First-principles data

| compound | symmetry | system | theory | average nearest-neighbor distance [Å] | shortest Ir–X distance (X in the first shell) [Å] | longest Ir–X distance (X = first-shell neighbor) [Å] |
|---|---|---|---|---|---|---|
| Co2Ir | P-3m1, no. 164 | +1.6% biaxial strain in the (0001) plane, other dimensions held | PBEsol | 2.481 | 2.572 | 2.737 |